CuIr3 (No. 221) by isotropic Eliashberg theory in PBEsol, with spin-orbit coupling => superconducting critical temperature T_c (isotropic Migdal–Eliashberg, SOC included) 10.5 K
Nb3Se2 (No. 139) by isotropic Eliashberg theory in PBEsol, with spin-orbit coupling => superconducting critical temperature T_c (isotropic Migdal–Eliashberg, SOC included) 0.2 K